Computed values

- oxyapatite (Ca$_{10}$O$_{25}$P$_6$): r2SCAN E$_f$ -3.14 eV per atom
- rhombohedral NbSnO$_3$ in R3m: r2SCAN E$_f$ -2.05 eV per atom